Simulation summary

At the r2SCAN meta-GGA level, a (112̄0)-oriented surface of AsCuSSi [R3m] (thickness t = 7.5 Å) shows an ionization energy of 5.35 eV. According to DFT (PBEsol), Cu₃Ga₃Rh [P6₃/m] has a density of states within about 0.4 eV of the Fermi level of 0.361 states/eV per atom, a shear modulus (Hill average) of 34.50 GPa, a Young's modulus (Hill average) of 96.22 GPa, an elastic constant C11 of 170.7 GPa, an elastic constant C12 of 140.1 GPa and an elastic constant C13 of 124.6 GPa. At the DFT (PBEsol) level, a neutral cobalt-on-iridium antisite defect (next to 2 Co and 10 Ir) in CoIr₃ [Pmmm] (32-atom supercell) shows a density of states within about 0.4 eV of the Fermi level of 1.165 states/eV per atom, a spin polarisation near the Fermi level of -5.81 %, a net spin moment of the cell of 11.51 μB and a largest spin moment on one atom of 1.317 μB. At the r2SCAN meta-GGA level, a (010)-oriented surface of AgSrTe₃V [P2₁/m] (thickness t = 4.2 Å) shows an ionization energy of 4.62 eV. At the r²SCAN+rVV10 level, a neutral copper-on-rhodium antisite defect in CuRhScSi₂ [I4̄m2] (25-atom supercell, referenced to the pure elements) shows a formation energy of 1.09 eV. At the WC level, Al₂Mg₃Tl₄ [C2/m] shows a formation energy of 0.06 eV/atom. At the HISS+SOC level, a (100)-oriented surface of LaPdSb₂ [P4/nmm] (thickness t = 9.0 Å) shows a density of states within about 0.2 eV of the Fermi level of 0.507 states/eV per atom. At the DFT (PBEsol) level, a neutral Se-on-In antisite in In2TeSe [R-3m] (28-atom cell) shows a density of states within about 0.4 eV of the Fermi level of 0.436 states/eV per atom.